| compound | system | theory | remark | result |
|---|---|---|---|---|
| an O vacancy with added 2 H near the interface of amorphous HfO2 on amorphous InGa3Zn2O8 | 0.1 Å into the amorphous HfO2 from interface 2 | TASK | one site in one model; a metastable level in HSE06; the glass itself may hold the carrier; the passivant doesn't stay bonded at the defect; includes a wider rearrangement of the stack; the same calculation in HSE06 missed its lab check | E(+3/+2) − EV, with EV of amorphous InGa₃Zn₂O₈ 0.58 eV |
| an O vacancy near the interface of amorphous Al2O3 on amorphous InGa3Zn2O8 | 4.9 Å into the amorphous InGa3Zn2O8 from interface 1 | HSE | one site in one model; a metastable level; the glass itself may hold the carrier; this method missed its lab check | E(+1/0) − EV, with EV of amorphous InGa₃Zn₂O₈ 2.71 eV |